Calculated properties

When rhombohedral Al8ZrY3 in #160 is calculated with DFT-r2SCAN, the interband contribution to ε2 at 0.5 eV is 39, the interband contribution to ε2 at 0.75 eV is 35, the interband contribution to ε2 at 1 eV is 30, the interband contribution to ε2 at 1.25 eV is 28, the interband contribution to ε2 at 1.5 eV is 35 and the interband contribution to ε2 at 2 eV is 36.

We ran DFT-r2SCAN on orthorhombic Ir6Ta5Mg in #71 and found that its interband contribution to ε2 at 3 eV is 23 and its interband contribution to ε2 at 5 eV is 15.